compound & symmetry & theory & mean atomic volume [Å3/atom] \\
\hline
Ni2Sn & Fd-3m & SevenNet-l3i5 (machine-learned potential) & 14.2 \\